Simulation summary

| Crystal | Symmetry | Theory | Result | experiment |
|---|---|---|---|---|
| MgHg4Te5 | I-4m2 | r2SCAN | free path beyond which half of the heat is carried at 300 K by the Boltzmann equation in r2SCAN 34.3 nm; share of the heat-carrying phonons' scattering that is by four-phonon collisions at 300 K by the Boltzmann equation in r2SCAN 44.2 % | - |
| zinc-blende Ge0.5Si0.5 | - | r²SCAN+rVV10 | energy of formation 0.0 eV per atom | - |
| Ba2Rh2Sn | Immm | r²SCAN+rVV10 | net moment 0.0 μB per atom | - |
| IrSbTe | P213 | r²SCAN+D4 | electron mass in the lightest direction 0.91 mₑ; electron mass in the heaviest direction 0.91 mₑ; density-of-states mass of the electrons 0.87 mₑ; electrons' distance to the next band at their edge 0.41 eV; electrons' least distance to the next band, among the states near their edge 0.28 eV; distance from the electrons' edge to the other spin's 0.00 eV | - |
| La3O12Sb5 | I-43m | r2SCAN | density 5.77 g/cm³; energy above competing phases -44 meV/atom; cohesive energy 5.30 eV/atom | - |
| ordered Ti2Ga2.5Al0.5 | P4/m | r²SCAN, from the Fermi surface | mean plasma frequency 3.50 eV | - |
| B2MgO6Ra2 | R-3m | HSE06 | calculated band gap 6.1 eV | - |
| wurtzite GaP (10-10) | P63mc | r2SCAN | ionization potential 5.4 eV | GaP (F-43m): ionisation energy = 6 eV (approximate) |